With DFT (PBE), we obtain for Pb3Si2C (space group I-4m2) an electronic DOS in a window of about ±0.4 eV centered on the Fermi energy of 0.212 states/eV per atom.